Simulation summary

## Ag5Zn (Cm)
r2SCAN results
volume: 16.8 Å³ per atom

## CoGe2Sm (Cmcm, #63)
r2SCAN results
volume: 18.0 Å³ per atom

## C2O4Pb (P-1, #2)
r2SCAN+rVV10 results
volume: 12.8 Å³ per atom

## C36H24N6O8S4Zn2 (P-1)
r2SCAN+rVV10 results
volume: 11.2 Å³ per atom